Simulation summary

According to optB88-vdW//rev-vdW-DF2, CH₃CH₂OH* → CH₂CH₂OH* + H* on Rh(111) with 2.5 Me-amd per nm² (1.57 nm² cell, Me-amd: N,N'-dimethylacetamidinate) (remark: not checked against measurements) has a ΔE_rxn (species adsorbed separately) of 0.30 eV.
At the r2SCAN with HSE06 band edges level, bismuth incorporated on the sulfur sublattice in ordered ZnSe₀.₂₅S₀.₇₅ [P4̄3m] (an ordered alloy) (remark: such peaks were too low in GaN; this method missed its lab check on levels) shows an E_em (radiative h⁺ capture, initial charge -1) of 1.34 eV.
According to r2SCAN on HSE06 geometries, the calcium–silicon complex (Ca_Ga–Si_Ga) in beta-gallia [C2/m] (charge +1, spin 1/2, on the Ga site with 4 O at a mean 1.84 Å and the Ga site with 6 O at a mean 2.00 Å, about C1 symmetry, nucleus: Ga with 4 O at 1.83 to 1.87 Å, 4.28 Å from the atom with the most spin) (remark: the isotropic part lacks core polarization; in a test radical the isotropic part was over 25% off the all-electron value) has an A_iso(⁶⁹Ga) of -11.2 MHz and a dipolar hyperfine coupling T(⁶⁹Ga) (A∥ = A_iso + 2T) of 1.43 MHz.
At the LAK ΔSCF on r2SCAN geometries level, a Ga atom (neighbours O at 1.80, 1.84, 1.88 and 1.90 Å; nearest metal Zn at 3.11 Å) in amorphous Ga-Zn-O with Ga:Zn = 1:2 (defect-free, quenched sample 5) (remark: not checked against measurements; a learned potential made the glass) shows an E_B(Ga 2p) − ⟨E_B(Ga 2p, defect-free film)⟩ of -0.21 eV.
At the r2SCAN+rVV10 level, GaN(101̄0):OH,H (one OH per top Ga, one H per top N) + 8.1 HF nm⁻² (0.99 nm² cell) (remark: a rebuilt layer, which a real surface needn't reach) shows a mean net atomic charge (Bader) before modification, surface O that gains 1 added H neighbours of -1.26 e and a ⟨q_Bader⟩ after modification, surface O coordinated by 1 added H of -1.24 e.
At the r2SCAN level, an O vacancy with added N near the interface of nitrided SiO2 on the polar faces of 4H-SiC (0.9 Å into the amorphous SiO2 from interface 1, the Si face, (0001), of 4H-SiC against nitrided SiO2) (remark: one site in one model; the same calculation in HSE06 missed its lab check) shows a position of the 0/-1 charge transition level relative to the valence-band maximum of 4H-SiC of 0.95 eV.
According to r2SCAN + T-matrix and Boltzmann transport, strontium incorporated on the indium sublattice in IGZO [R3m] (ordered model, charge -1, no free-carrier scattering, 1e20 defects/cm³) (remark: this method missed its lab check on dopants that give free carriers; the defect's scattering is probably a little low; the real, disordered material conducts heat much less well) has a mean inverse phonon lifetime at 0.5 THz from defect-induced force-constant changes alone of 0.0063 ns⁻¹, a mean inverse phonon lifetime at 1 THz from defect-induced force-constant changes alone of 0.099 ns⁻¹, a mean inverse phonon lifetime at 1.5 THz from defect-induced force-constant changes alone of 1.3 ns⁻¹, a mean inverse phonon lifetime at 2 THz from defect-induced force-constant changes alone of 17 ns⁻¹, a mean inverse phonon lifetime at 3 THz from defect-induced force-constant changes alone of 29 ns⁻¹ and a mean inverse phonon lifetime at 4 THz from defect-induced force-constant changes alone of 28 ns⁻¹.
According to r2SCAN, an O atom (bonded to 1 In and 3 Zn; 3.47 Å from the defect) at an O vacancy (charge +2; the missing O was bonded to 4 Zn; nearest metals Zn at 1.5 Å, Zn at 1.9 Å, Zn at 2.8 Å, Zn at 2.9 Å and Zn at 3.0 Å) in amorphous In-Zn-O with In:Zn = 1:3 (remark: such values missed their lab check; a learned potential made the glass; includes a lasting rearrangement of the glass) has a ¹⁷O quadrupolar coupling constant C_Q of 1.56 MHz and a quadrupolar asymmetry of 0.60.
At the r2SCAN level, a Ga atom (bonded to 4 O at 1.83 to 1.90 Å) in amorphous Ga-Zn-O with Ga:Zn = 1:1 (defect-free, quenched sample 5) (remark: such values missed their lab check; a learned potential made the glass) shows a NQCC C_Q for Ga-71 of -8.0 MHz and a quadrupolar asymmetry of 0.32.
At the HSE06 level, vanadium incorporated on the hafnium sublattice in monoclinic hafnium dioxide (charge -1, spin 1, about C1 symmetry, nucleus: O with 3 Hf at 2.12 to 2.22 Å and 1 V at 2.15 Å, 2.15 Å from the atom with the most spin) shows a smallest-magnitude principal value of the ¹⁷O hyperfine tensor of -0.59 MHz, a ¹⁷O principal hyperfine coupling constant (middle by magnitude) of 1.77 MHz, a ¹⁷O principal hyperfine coupling constant (largest in magnitude) of 4.12 MHz and a core contribution to the ¹⁷O Fermi contact term of -0.21 MHz.
At the PBEsol on HSE06 geometries level, scandium incorporated on the hafnium sublattice in ordered Hf₀.₅Zr₀.₅O₂ [Pc] (polar orthorhombic phase, Hf and Zr in alternate (001) planes, charge 0, spin 1/2, about C1 symmetry, nucleus: Zr with 7 O at 2.02 to 2.27 Å, 2.27 Å from the atom with the most spin) (remark: a lower, rearranged state exists; the isotropic part lacks core polarization) shows an axial hyperfine parameter b of ⁹¹Zr (defined by A∥ = a + 2b) of 0.35 MHz.
According to r2SCAN+rVV10, one adsorbed Ta atom on an Pt(100) substrate (remark: the adatom is metastable, as it's lower once it enters or rearranges the surface) has an energy change on exchange with a surface atom of -0.924 eV.